Q: What does HSE06 give for Cl_O in double perovskite Ba2MgMoO6 (substituted fraction x = 1/24) (remark: doubtful: it includes the strain energy of another functional's geometry)?
A: The substitution energy is 3.52 eV.

Q: What does MACE-MPA-0 (machine-learned potential) give for Y_Ba in BaGe2Mn2 (I4/mmm) (substituted fraction x = 1/5) (remark: doubtful: it relaxed to a cell whose proportions differ from the given one's by over 8%)?
A: The substitution energy is -0.18 eV.

Task: estimate the PET-OMat-S (machine-learned potential) result for C substituting for N (next to 2 Nb and 4 Ta) in TaNb2N3 (P21/m) (1 in 12).
Answer: substitution energy 0.96 eV

Q: What does PET-OMat-S (machine-learned potential) give for As_Te (next to 2 Cd and 2 Hg) in Cd5Hg3Se6Te2 (P1) (substituted fraction x = 1/4)?
A: The substitution energy is 1.04 eV.

Task: estimate the rev-vdW-DF2 result for Se_As (next to 3 As and 1 Fe) in As4Fe (C2/m) (substituted fraction x = 1/24) (remark: doubtful: it includes the strain energy of another functional's geometry).
Answer: substitution energy 0.40 eV

Q: What does TM give for Zr_Ca in CaCo4P2 (P42/mnm) (substituted fraction x = 1/4) (remark: doubtful: it includes the strain energy of another functional's geometry)?
A: The substitution energy is -1.30 eV.

Task: estimate the PET-OMat-S (machine-learned potential) result for Se_S (next to 1 Ag, 2 Y and 1 Zr) in AgS4YZr (Imma) (substituted fraction x = 1/16).
Answer: substitution energy 0.39 eV

Task: estimate the r2SCAN result for C_O in OScY3 (R-3m) (substituted fraction x = 1/7).
Answer: substitution energy 5.26 eV

Q: What does LDA give for Re_U in SbTeU (P4/nmm) (substituted fraction x = 1/8) (remark: doubtful: it includes the strain energy of another functional's geometry)?
A: The substitution energy is 3.53 eV.

Q: What does SG4 give for Ti_Hf in Hf2PdSi2 (P4/mbm) (substituted fraction x = 1/12)?
A: The substitution energy is 0.24 eV.

Task: estimate the r2SCAN+SOC result for Si_Ga in Al3As2GaSb2 (P-4m2) (substituted fraction x = 1/4).
Answer: substitution energy 1.72 eV

Q: What does r2SCAN give for Se_O (site 3 of 3) in La3O3Sn (P-1) (substituted fraction x = 1/12) (remark: doubtful)?
A: The substitution energy is 3.03 eV.

Q: What does LDA give for Rb substituting for K in KHO (P21/c) (1 in 24) (remark: doubtful: it includes the strain energy of another functional's geometry)?
A: The substitution energy is 0.11 eV.

Task: estimate the PET-OMat-S (machine-learned potential) result for Cd_Mg in Al4MgSr (P-3m1) (substituted fraction x = 1/9).
Answer: substitution energy 0.43 eV

Q: What does PET-OMat-S (machine-learned potential) give for Sc_Hf in ordered Hf0.5Ti0.5Te2 (Imma) (substituted fraction x = 1/4)?
A: The substitution energy is -0.65 eV.

Q: What does OFR2 give for Si_In in rock-salt indium(III) phosphide (Fm-3m) (substituted fraction x = 1/16) (remark: doubtful: it includes the strain energy of another functional's geometry)?
A: The substitution energy is 0.39 eV.

Task: estimate the PBEsol result for Al_Ge (next to 3 Ge and 1 Sn) in Ge3Si4Sn5 (P3m1) (substituted fraction x = 1/9) (remark: doubtful).
Answer: substitution energy 0.16 eV

Q: What does rev-vdW-DF2 give for Si substituting for As in InGa3P3As (R3m) (1 in 4) (remark: doubtful: it includes the strain energy of another functional's geometry)?
A: The substitution energy is 1.01 eV.

Q: What does HSE06 give for Pd_Ni in BCNiTb (P4/nmm) (substituted fraction x = 1/8) (remark: doubtful: it includes the strain energy of another functional's geometry)?
A: The substitution energy is -0.31 eV.

Q: What does vdW-DF-C09 give for P_S (site 2 of 3) in PtS3SnTe (P3m1) (substituted fraction x = 1/12) (remark: doubtful: it includes the strain energy of another functional's geometry)?
A: The substitution energy is 0.67 eV.

Q: What does LDA give for Au_Pd in InPd4Sr (F-43m) (substituted fraction x = 1/16) (remark: doubtful: it includes the strain energy of another functional's geometry)?
A: The substitution energy is -0.12 eV.

Q: What does r2SCAN+rVV10 give for Ru_Zn in zinc orthosilicate-II (substituted fraction x = 1/16)?
A: The substitution energy is 4.84 eV.

Task: estimate the mBEEF result for Te substituting for S (site 2 of 3) in PdNb2S6 (C2/m) (1 in 18) (remark: doubtful: it includes the strain energy of another functional's geometry).
Answer: substitution energy 0.67 eV

Task: estimate the r2SCAN+D3(BJ)-ATM result for a vanadium-for-Mg substitution in MgMoN2 (P63/mmc) (substituted fraction x = 1/8).
Answer: substitution energy 1.32 eV

Q: What does PET-OMat-S (machine-learned potential) give for Li_Cd in Cd2CsRbSb2 (P4mm) (substituted fraction x = 1/8)?
A: The substitution energy is -0.37 eV.

Task: estimate the PET-OMat-S+D3(BJ) (machine-learned potential) result for In_Sn (site 1 of 2) in Se10Sn2TiZr2 (P3m1) (substituted fraction x = 1/6).
Answer: substitution energy 0.39 eV

Q: What does HSE06 give for Y_Sc (12-fold site) in Sc6SiSn2 (P31m) (substituted fraction x = 1/18)?
A: The substitution energy is 0.43 eV.

Task: estimate the r2SCAN result for Pb_In in cadmium indium selenide (I41/amd) (substituted fraction x = 1/8).
Answer: substitution energy 1.23 eV

Task: estimate the optB88-vdW result for Ni_Co in Co2PtY5 (Fmmm) (substituted fraction x = 1/8) (remark: doubtful: it includes the strain energy of another functional's geometry).
Answer: substitution energy -0.29 eV

Task: estimate the r2SCAN result for Nb substituting for Al in AlSb (F-43m) (1 in 16).
Answer: substitution energy 2.13 eV

Q: What does PET-OMAD-S (machine-learned potential) give for Bi_Pb (site 1 of 2) in NbO6Pb2Zr (R3m) (substituted fraction x = 1/8)?
A: The substitution energy is 1.12 eV.

Q: What does LDA give for Pb substituting for Mg (3-fold site) in Ba6Mg7 (R-3m) (1 in 14) (remark: doubtful: it includes the strain energy of another functional's geometry)?
A: The substitution energy is -1.21 eV.